{"formula": "intermetallic PdCuZnAl", "sg": "F4̄3m", "xc": "PET-OMat-S (machine-learned potential)", "formation energy per atom [eV per atom]": -0.44}
{"formula": "Fe2Co3Ni", "sg": "P4mm", "xc": "HSE06 hybrid DFT", "formation energy per atom [eV per atom]": -0.13}
{"formula": "InAl₂NAs₂", "sg": "P3m1", "xc": "DFT (PBEsol)", "formation energy per atom [eV per atom]": -0.24}
{"formula": "sodium tribromide", "sg": "P1̄", "xc": "r2SCAN meta-GGA", "formation energy per atom [eV per atom]": -1.02}
{"formula": "barium strontium bismuth sulfide (BaSrBi₂S₅)", "sg": "Cm", "xc": "AM05", "formation energy per atom [eV per atom]": -1.14}
{"formula": "zirconium(III) nitride", "sg": "P6̄2m", "experimental value": "ZrN (Fm-3m): formation enthalpy -1.89 eV/atom (298 K)", "xc": "HSE06 hybrid DFT", "formation energy per atom [eV per atom]": -1.51}
{"formula": "molybdenum gallium germanide (Mo₆GaGe)", "sg": "Pm3̄", "xc": "TM", "formation energy per atom [eV per atom]": -0.25}
{"formula": "intermetallic CrRh₄", "sg": "I4/m", "xc": "DFT (PBEsol)", "formation energy per atom [eV per atom]": -0.06}
{"formula": "strontium selenide (SrSe₄)", "sg": "Cmmm", "xc": "MACE-MPA-0 (machine-learned potential)", "formation energy per atom [eV per atom]": -0.71}
{"formula": "PtSn", "sg": "Pnma", "experimental value": "PtSn (NiAs type, P63/mmc): formation enthalpy -117 kJ/mol, or -0.607 eV/atom (298 K)", "xc": "rMS-RPBEl", "formation energy per atom [eV per atom]": -0.55}
{"formula": "Cu₂HgSiS₄", "sg": "I4̄2m", "xc": "DFT (PBEsol)", "formation energy per atom [eV per atom]": -0.44}
{"formula": "KRhTe2", "sg": "R-3m", "xc": "LAK", "formation energy per atom [eV per atom]": -0.72}
{"formula": "cesium vanadium telluride (CsVTe₂)", "sg": "C2/c", "xc": "r2SCAN meta-GGA", "formation energy per atom [eV per atom]": -0.86}
{"formula": "osmium aluminum indium oxide (Os₂AlInO₈)", "sg": "P1̄", "xc": "DFT-LDA", "remark": "doubtful", "formation energy per atom [eV per atom]": -1.91}
{"formula": "intermetallic Ni₃PdIn₄", "sg": "Im3̄m", "xc": "r2SCAN meta-GGA", "formation energy per atom [eV per atom]": -0.21}
{"formula": "intermetallic SrNi₃ZnAl", "sg": "P2/m", "xc": "DFT (PBEsol)", "formation energy per atom [eV per atom]": -0.27}